crystal & case & method & remark & slab highest occupied molecular orbital (HOMO) energy, E − E$_{vac}$ [eV] & slab CBM vs. vacuum [eV] \\
\hline
methylated a-SiO$_{2}$ representing SiOCH, with surface densities of 2.8 nm⁻² for Si-CH$_{3}$ and 1.4 nm⁻² for OH & full inhibitor layer of HCOOH (bound by HCOOH + OH* → CHO2* + H2O), 1.45 nm² supercell, coverage of 1.4 molecules/nm² & r²SCAN+rVV10 & another form might fill its gaps; one patch of a glass that a learned potential made; the full layer is unfavourable at 200 °C and 100 Pa; the slab may have a lower form & -7.33 & -1.69 \\